Calculations on carbon in an interstitial position (C_i) in hexagonal niobium disilicide (NbSi2) [P6222] (lowest-energy site, C coordinated by 4 Si, C from CH4 with H2 released) with r2SCAN meta-GGA (remark: not checked against measurements) yield a solution energy without ZPE correction of 4.12 eV and a solution energy E_sol including zero-point energy of 3.54 eV.
With PBEsol on r2SCAN geometries, we obtain for a rhodium-for-silicon substitution (RhSi) in orthorhombic dinickel silicide (Ni2Si) [Pnma] (chemical potentials bounded by the elemental phases or spontaneous vacancy formation, competing compounds not considered) (remark: not checked against measurements) a solution energy of Rh under Ni-rich conditions, relative to bulk Rh of 0.62 eV and a solution energy of Rh under Si-rich conditions, relative to bulk Rh of 2.50 eV.
With PBEsol on r2SCAN geometries, we obtain for Zn interstitial in a-Ti42Si8N50 (starting positions at the largest voids, after relaxation, mean over sites) (remark: not checked against measurements; a learned potential made the glass; the glass settled further at some sites) an E_sol vs. bulk Zn of 0.34 eV.
Calculations on a ruthenium-for-silicon substitution (RuSi) in cubic trimolybdenum silicide (Mo3Si) [Pm-3n] with r2SCAN meta-GGA (remark: not checked against measurements) yield a defect formation energy of dissolved Ru, chemical potentials fixed by bulk Ru and bulk Si of 1.85 eV.
Calculations on La interstitial in a-SnO2 (total charge +3, EF halfway between the band edges, sample mean over cells with the metal at each cell's lowest-energy site) with r2SCAN meta-GGA (remark: not checked against measurements; a learned potential made the glass) yield an E_sol vs. bulk La of -9.80 eV and a solution energy relative to an isolated La atom of -13.73 eV.
Calculations on a zinc-for-molybdenum substitution (ZnMo) in orthorhombic molybdenum mononitride (MoN) [Pnma] with RPBE on r2SCAN geometries (remark: not checked against measurements; the perfect host can distort, which makes this less sure) yield a defect formation energy of dissolved Zn, chemical potentials fixed by bulk Zn and bulk Mo of 1.43 eV.
Calculations on an iron-for-carbon substitution (FeC) in hexagonal AlTi2C [P63/mmc] with optB86b-vdW on r2SCAN geometries (remark: not checked against measurements) yield a dissolution energy of Fe with bulk Fe and diamond as reference states of 4.83 eV.
With r2SCAN+rVV10 on r2SCAN geometries, we obtain for Al interstitial in a-La2Hf2O7 (total charge +3, EF halfway between the band edges, sample mean over cells with the metal at each cell's lowest-energy site) (remark: not checked against measurements; a learned potential made the glass) an E_sol vs. bulk Al of -3.77 eV and a solution energy relative to an isolated Al atom of -7.50 eV.
Calculations on manganese in an interstitial position (Mn_i) in hexagonal dipalladium silicide (Pd2Si) [P-62m] with RPBE on r2SCAN geometries (remark: not checked against measurements) yield an E_sol(Mn) vs. bulk Mn of 0.48 eV.
Calculations on Si on C's site in HfC [Fm-3m] with PBEsol on r2SCAN geometries (remark: not checked against measurements) yield a dissolution energy of Si with bulk Si and diamond as reference states of 2.98 eV.
With RPBE on r2SCAN geometries, we obtain for a lanthanum-for-silicon substitution (LaSi) in cubic ruthenium monosilicide (RuSi) [Pm-3m] (chemical potentials bounded by the elemental phases or spontaneous vacancy formation, competing compounds not considered) (remark: not checked against measurements) a solution energy of La under Ru-rich conditions, relative to bulk La of 2.54 eV and a solution energy of La under Si-rich conditions, relative to bulk La of 3.01 eV.
Calculations on fluorine trapped by the zirconium vacancy in hexagonal zirconium boride (ZrB2) [P6/mmm] (F coordinated by 1 B, vacancy formation energy included, F referenced to F2 gas and removed Zr to elemental Zr) with RPBE on rescaled r2SCAN geometries (remark: not checked against measurements) yield a solution energy without ZPE correction of 5.08 eV and a solution energy E_sol with r²SCAN ZPE of 5.11 eV.
Calculations on a rhodium-for-titanium substitution (RhTi) in orthorhombic titanium monosilicide (TiSi) [Pnma] (chemical potentials bounded by the elemental phases or spontaneous vacancy formation, competing compounds not considered) with RPBE on r2SCAN geometries (remark: not checked against measurements) yield a solution energy of Rh under Ti-rich conditions, relative to bulk Rh of 1.24 eV and a solution energy of Rh under Si-rich conditions, relative to bulk Rh of -0.24 eV.
With optB86b-vdW on r2SCAN geometries, we obtain for an iridium-for-hafnium substitution (IrHf) in cubic hafnium(III) nitride (HfN) [Fm-3m] (chemical potentials bounded by the elemental phases or spontaneous vacancy formation, competing compounds not considered) (remark: not checked against measurements) a solution energy of Ir under Hf-rich conditions, relative to bulk Ir of 4.80 eV and a solution energy of Ir under N-rich conditions, relative to bulk Ir of 3.14 eV.
With r2SCAN meta-GGA, we obtain for an added Sn atom in a-SiBCN (8% H) (net charge 0, mean of per-cell minimum-energy sites) (remark: not checked against measurements; the glass is a bond-switching model; the guest binds to a flaw of the glass in some cells; the glass settled further in some cells) an E_sol vs. bulk Sn of 0.00 eV and a solution energy relative to an isolated Sn atom of -3.13 eV.
Calculations on an extra Co atom in amorphous MgAl2O4 (charge +3, Fermi level at mid-gap, mean over cells' lowest sites) with PBEsol on r2SCAN geometries (remark: not checked against measurements; a learned potential made the glass) yield an E_sol vs. bulk Co of 4.31 eV and a solution energy relative to an isolated Co atom of -1.51 eV.